{"formula": "La1 Rh1 Sb2", "sg": "P4/nmm, tetragonal", "xc": "HSE06 hybrid DFT", "sizes of the largest moments within atomic spheres (Rh) [μB]": 0.45}
{"formula": "Br8 Ce1 K1 Pb2", "sg": "P2/m, monoclinic", "xc": "HSE06 hybrid DFT", "sizes of the largest moments within atomic spheres (Ce) [μB]": 0.99}
{"formula": "Ag2 F7 Sn1", "sg": "C2/c, monoclinic", "xc": "HSE06 hybrid DFT", "sizes of the largest moments within atomic spheres (Ag) [μB]": 0.34, "sizes of the largest moments within atomic spheres (F) [μB]": 0.15}
{"formula": "La1 Ni2 O4", "sg": "C2/c, monoclinic", "xc": "HSE06 hybrid DFT", "sizes of the largest moments within atomic spheres (Ni) [μB]": 1.67, "sizes of the largest moments within atomic spheres (O) [μB]": 0.10}
{"formula": "Cl5 F1 Fr2 V1", "sg": "I4mm, tetragonal", "xc": "HSE06 hybrid DFT", "sizes of the largest moments within atomic spheres (V) [μB]": 0.76}
{"formula": "F6 K1 Se1", "sg": "R-3m, rhombohedral", "xc": "HSE06 hybrid DFT", "sizes of the largest moments within atomic spheres (Se) [μB]": 0.16, "sizes of the largest moments within atomic spheres (F) [μB]": 0.13}
{"formula": "Co1 I6 Ti1", "sg": "C2/m, monoclinic", "xc": "HSE06 hybrid DFT", "sizes of the largest moments within atomic spheres (Co) [μB]": 2.61}
{"formula": "Bi1 Ni2 O6 Sn1", "sg": "R3, rhombohedral", "xc": "HSE06 hybrid DFT", "sizes of the largest moments within atomic spheres (Ni) [μB]": 1.72, "sizes of the largest moments within atomic spheres (O) [μB]": 0.17, "sizes of the largest moments within atomic spheres (Bi) [μB]": 0.10}
{"formula": "CuGaCrO4", "sg": "P4122", "xc": "HSE06 hybrid DFT", "sizes of the largest moments within atomic spheres (Cr) [μB]": 2.42, "sizes of the largest moments within atomic spheres (Cu) [μB]": 0.77}
{"formula": "LaCrSbO6", "sg": "Cc", "xc": "HSE06 hybrid DFT", "sizes of the largest moments within atomic spheres (Cr) [μB]": 1.69}
{"formula": "Cl6 K1 Mo1 Sr1", "sg": "P-31c, trigonal", "xc": "HSE06 hybrid DFT", "sizes of the largest moments within atomic spheres (Mo) [μB]": 2.13}
{"formula": "Cl6 Ga1 In1 U1", "sg": "P-31c, trigonal", "xc": "HSE06 hybrid DFT", "sizes of the largest moments within atomic spheres (U) [μB]": 1.88}
{"formula": "Ag2 Cd1 Cl8 Tl1", "sg": "P2/m, monoclinic", "xc": "HSE06 hybrid DFT", "sizes of the largest moments within atomic spheres (Ag) [μB]": 0.21, "sizes of the largest moments within atomic spheres (Cl) [μB]": 0.13}
{"formula": "KMgCoCl5", "sg": "C2/c", "xc": "HSE06 hybrid DFT", "sizes of the largest moments within atomic spheres (Co) [μB]": 2.60}
{"formula": "Gd2 Mo2 O7", "sg": "I41/a, tetragonal", "xc": "HSE06 hybrid DFT", "sizes of the largest moments within atomic spheres (Gd) [μB]": 6.86, "sizes of the largest moments within atomic spheres (Mo) [μB]": 1.13, "measured": "Gd2 Mo2 O7 (pyrochlore, Fd-3m): ordered moment = 5.7 μB (for Gd, saturation value, neutron diffraction), ordered moment = 1 μB (for Mo, saturation value, neutron diffraction)"}
{"formula": "Fe1 Ir1 Na2 O6", "sg": "Cm, monoclinic", "xc": "HSE06 hybrid DFT", "sizes of the largest moments within atomic spheres (Fe) [μB]": 3.95, "sizes of the largest moments within atomic spheres (Ir) [μB]": 0.74, "sizes of the largest moments within atomic spheres (O) [μB]": 0.31}
{"formula": "Bi5 Fe2 O12", "sg": "C2/m, monoclinic", "xc": "HSE06 hybrid DFT", "sizes of the largest moments within atomic spheres (Fe) [μB]": 4.00, "sizes of the largest moments within atomic spheres (O) [μB]": 0.20, "sizes of the largest moments within atomic spheres (Bi) [μB]": 0.10}
{"formula": "Hf1 Te4 Ti2", "sg": "C2/m, monoclinic", "xc": "HSE06 hybrid DFT", "sizes of the largest moments within atomic spheres (Ti) [μB]": 0.95, "sizes of the largest moments within atomic spheres (Hf) [μB]": 0.17}
{"formula": "Br6 Cr1 Cs1 Hg1", "sg": "P312, trigonal", "xc": "HSE06 hybrid DFT", "sizes of the largest moments within atomic spheres (Cr) [μB]": 2.92}
{"formula": "Fe1 O6 Sb1 V1", "sg": "P42nm, tetragonal", "xc": "HSE06 hybrid DFT", "sizes of the largest moments within atomic spheres (Fe) [μB]": 4.05, "sizes of the largest moments within atomic spheres (V) [μB]": 0.81}
{"formula": "As1 Cr1 O5", "sg": "P21/c, monoclinic", "xc": "HSE06 hybrid DFT", "sizes of the largest moments within atomic spheres (Cr) [μB]": 0.93, "sizes of the largest moments within atomic spheres (O) [μB]": 0.28}
{"formula": "K1 O5 Ti1 U1", "sg": "C2/c, monoclinic", "xc": "HSE06 hybrid DFT", "sizes of the largest moments within atomic spheres (U) [μB]": 0.88}
{"formula": "Cu1 F5 Ni1", "sg": "Immm, orthorhombic", "xc": "HSE06 hybrid DFT", "sizes of the largest moments within atomic spheres (Ni) [μB]": 1.71, "sizes of the largest moments within atomic spheres (Cu) [μB]": 1.27, "sizes of the largest moments within atomic spheres (F) [μB]": 0.11}
{"formula": "Ba3 Fe2 O8 Zr1", "sg": "P-3m1, trigonal", "xc": "HSE06 hybrid DFT", "sizes of the largest moments within atomic spheres (Fe) [μB]": 3.67, "sizes of the largest moments within atomic spheres (O) [μB]": 0.26}
{"formula": "Li2CoSiO4", "sg": "Pna21", "xc": "HSE06 hybrid DFT", "sizes of the largest moments within atomic spheres (Co) [μB]": 2.51}
{"formula": "Ag2 H1 O14 P4 Rb3", "sg": "P-1, triclinic", "xc": "HSE06 hybrid DFT", "sizes of the largest moments within atomic spheres (Ag) [μB]": 0.55}
{"formula": "Mn1 O4 Pt1", "sg": "I41md, tetragonal", "xc": "HSE06 hybrid DFT", "sizes of the largest moments within atomic spheres (Mn) [μB]": 2.58}
{"formula": "Ag2 Cu1 O7 P2", "sg": "C2/c, monoclinic", "xc": "HSE06 hybrid DFT", "sizes of the largest moments within atomic spheres (Cu) [μB]": 0.77}
{"formula": "Pb2WF8", "sg": "P-1", "xc": "HSE06 hybrid DFT", "sizes of the largest moments within atomic spheres (W) [μB]": 0.91}
{"formula": "Na2NiHfO4", "sg": "P2/m", "xc": "HSE06 hybrid DFT", "sizes of the largest moments within atomic spheres (Ni) [μB]": 1.71}
{"formula": "Ge3 Li2 Mn1 O8", "sg": "R-3m, rhombohedral", "xc": "HSE06 hybrid DFT", "sizes of the largest moments within atomic spheres (Mn) [μB]": 4.23}
{"formula": "Cs2MoBrCl6", "sg": "P-1", "xc": "HSE06 hybrid DFT", "sizes of the largest moments within atomic spheres (Mo) [μB]": 1.29, "sizes of the largest moments within atomic spheres (Br) [μB]": 0.54, "sizes of the largest moments within atomic spheres (Cl) [μB]": 0.10}